compound; space group; case; method; remark; result
tetragonal SnFr2I4; I4/mmm; (100) surface, 15.3-Å-thick slab; r²SCAN; -; surface energy σ 0.06 J/m^2
CdHg2Zn2Se5; I-4m2; -; r2SCAN+D4; -; formation energy from the elements -0.56 eV per atom
HfAuIn; P-6m2; (11-20) surface, 9.3 Å film; BEEF-vdW; -; WF 4.55 eV
tetragonal CuUP2; I4/mmm; -; GGA-PBEsol; -; "density of states N(E) averaged over approximately EF ± 0.4 eV 1.315 states/eV per atom; spin polarization ratio near the Fermi energy 54.32 %; max. atomic spin moment ms 1.332 Bohr magnetons"
cubic ZnPtHfMg; F-43m; Al-for-Pt substitution, 12.5% Al doping; r²SCAN; -; density of states N(E) averaged over approximately EF ± 0.4 eV 0.333 states/eV per atom
trigonal ordered Hf0.5Zr1.5N; P-3m1; neutral Zr-on-Hf antisite, 36-atom simulation cell; HSE; -; density of states N(E) averaged over approximately EF ± 0.4 eV 0.555 states/eV per atom
orthorhombic In5N2PAs2; Imm2; -; SevenNet-0 (machine-learned potential); -; lowest zone-center optical phonon frequency (negative if imaginary) 41.45 1/cm
tetragonal ordered LaPd2As1.5P0.5; P-4m2; neutral As-on-Pd antisite (site 2 of 3), 40-atom cell, chemical potentials of the pure elements; PET-MAD-S 1.6 (machine-learned potential); -; E_form 1.77 eV
orthorhombic Pb4F7I; Cmcm; -; HSE; -; "calculated maximum gap around the Fermi energy 3.904 eV; calculated occupied-unoccupied gap 3.904 eV"
orthorhombic AlFe2LaO6; Imm2; -; r²SCAN; -; cell volume per atom 11.0 Å³/atom
tetragonal Ag3Te2; P-421m; (001) surface, 5.1-Å-thick slab; MS-B86bl; -; WF 4.93 eV
ScPdGa; P-6m2; -; r²SCAN; -; "density of states N(E) averaged over approximately EF ± 0.2 eV 0.544 states/eV per atom; mean Fermi speed 4.690 10⁵ m/s"
tetragonal IrRb4O4; I4/m; -; GGA-PBEsol; "not the ground state; doubtful: the gap is so narrow that the bands may be inverted"; electron band mass 3.71 m₀
Mn2AuC; R-3m; Li substituting for Au, 25% Li; TM; -; "density of states N(E) averaged over approximately EF ± 0.4 eV 0.510 states/eV per atom; spin polarization ratio near the Fermi energy -34.14 %; total magnetic moment per cell 21 Bohr magnetons; max. atomic spin moment ms 2.820 Bohr magnetons"
cubic CdNaP; F-43m; -; GGA-PBEsol; -; bulk modulus 51 GPa
rhombohedral TiBaO3; -; Sr-for-Ti substitution, 1 of 7 replaced; r²SCAN; -; "total magnetic moment per cell 1.999 Bohr magnetons; max. atomic spin moment ms 0.138 Bohr magnetons"